Simulation summary

| Compound | Space group | System | Method | Remark | Result |
|---|---|---|---|---|---|
| MnRuZn4 | P4/mmm | - | PBEsol+DMFT | - | largest lasting moment of a d shell in the paramagnet 2.799 μB; largest instantaneous moment of a d shell 3.093 μB |
| HfTiSe2Te2 | P3m1 | +1% (0001) biaxial strain | PBEsol+DMFT | - | largest lasting moment of a d shell in the paramagnet 0.105 μB; largest instantaneous moment of a d shell 1.487 μB; mass enhancement of the quasiparticles 1.117 |
| MnGaGe | P4/nmm | - | PBEsol+DMFT | - | largest lasting moment of a d shell in the paramagnet 2.407 μB; largest instantaneous moment of a d shell 2.901 μB |
| Ti3Ir2Ga3 | P-62m | - | PBEsol+DMFT | - | largest lasting moment of a d shell in the paramagnet 0.057 μB; largest instantaneous moment of a d shell 1.577 μB; mass enhancement of the quasiparticles 1.109 |
| Ag2CdVTe4 | I-42m | -0.5% axial strain in the [001] direction | PBEsol+DMFT | - | largest lasting moment of a d shell in the paramagnet 1.471 μB; largest instantaneous moment of a d shell 2.260 μB; mass enhancement of the quasiparticles 2.509 |
| ZrPtNiZn | I-4m2 | - | PBEsol+DMFT | - | largest lasting moment of a d shell in the paramagnet 0.128 μB; largest instantaneous moment of a d shell 1.002 μB; mass enhancement of the quasiparticles 1.206 |
| Mn2CdSi | P4/mmm | - | PBEsol+DMFT | - | largest lasting moment of a d shell in the paramagnet 2.217 μB; largest instantaneous moment of a d shell 2.742 μB |
| MgCd2CoO4 | R3m | - | PBEsol+DMFT | not the ground state | largest lasting moment of a d shell in the paramagnet 2.864 μB; largest instantaneous moment of a d shell 2.887 μB |
| NiGaSn | F-43m | - | PBEsol+DMFT | - | largest lasting moment of a d shell in the paramagnet 0.019 μB; largest instantaneous moment of a d shell 0.953 μB; mass enhancement of the quasiparticles 1.084 |
| Ru3As2 | P-3m1 | - | PBEsol+DMFT | - | largest lasting moment of a d shell in the paramagnet 0.112 μB; largest instantaneous moment of a d shell 1.474 μB; mass enhancement of the quasiparticles 1.181 |
| V3ReW2P6 | P-31m | - | PBEsol+DMFT | - | largest lasting moment of a d shell in the paramagnet 0.168 μB; largest instantaneous moment of a d shell 1.841 μB; mass enhancement of the quasiparticles 1.169 |
| HfZr2VN4 | P2/m | at the lattice parameters of HfZr2TaN4 | PBEsol+DMFT | - | largest lasting moment of a d shell in the paramagnet 1.950 μB; largest instantaneous moment of a d shell 2.425 μB |
| WMo | Cmmm | on the lattice of TaMo | PBEsol+DMFT | - | largest lasting moment of a d shell in the paramagnet 0.000 μB; largest instantaneous moment of a d shell 1.739 μB; mass enhancement of the quasiparticles 1.058 |
| H-phase Ti2AlN | - | +1.12% shear, axes [0001] and [11-20] | PBEsol+DMFT | - | largest lasting moment of a d shell in the paramagnet 0.075 μB; largest instantaneous moment of a d shell 1.553 μB; mass enhancement of the quasiparticles 1.164 |
| ScVSi | P4/nmm | - | PBEsol+DMFT | - | largest lasting moment of a d shell in the paramagnet 0.267 μB; largest instantaneous moment of a d shell 1.882 μB; mass enhancement of the quasiparticles 1.122 |
| IrPt2Pd | P4/mmm | - | PBEsol+DMFT | - | largest lasting moment of a d shell in the paramagnet 0.054 μB; largest instantaneous moment of a d shell 0.753 μB; mass enhancement of the quasiparticles 1.019 |
| PdInBi | P63mc | - | PBEsol+DMFT | - | largest lasting moment of a d shell in the paramagnet 0.000 μB; largest instantaneous moment of a d shell 0.672 μB; mass enhancement of the quasiparticles 1.007 |
| TaVAl | Imma | - | PBEsol+DMFT | - | largest lasting moment of a d shell in the paramagnet 0.243 μB; largest instantaneous moment of a d shell 1.881 μB; mass enhancement of the quasiparticles 1.161 |
| LiRuAs | P-62m | - | PBEsol+DMFT | - | largest lasting moment of a d shell in the paramagnet 0.043 μB; largest instantaneous moment of a d shell 1.446 μB; mass enhancement of the quasiparticles 1.153 |
| CaYRu2Si2 | P4mm | - | PBEsol+DMFT | - | largest lasting moment of a d shell in the paramagnet 0.036 μB; largest instantaneous moment of a d shell 1.407 μB; mass enhancement of the quasiparticles 1.047 |
| TiNi2 | Fd-3m | - | PBEsol+DMFT | - | largest lasting moment of a d shell in the paramagnet 0.271 μB; largest instantaneous moment of a d shell 1.656 μB; mass enhancement of the quasiparticles 1.341 |
| HfNbO4 | I-4m2 | at 8 gigapascals | PBEsol+DMFT | - | largest lasting moment of a d shell in the paramagnet 0.566 μB; largest instantaneous moment of a d shell 1.484 μB; mass enhancement of the quasiparticles 1.680 |
| BaRhCl6 | R-3m | - | PBEsol+DMFT | - | largest lasting moment of a d shell in the paramagnet 0.559 μB; largest instantaneous moment of a d shell 1.371 μB; mass enhancement of the quasiparticles 1.657 |
| RuAg | Pmma | - | PBEsol+DMFT | - | largest lasting moment of a d shell in the paramagnet 0.266 μB; largest instantaneous moment of a d shell 1.620 μB; mass enhancement of the quasiparticles 1.305 |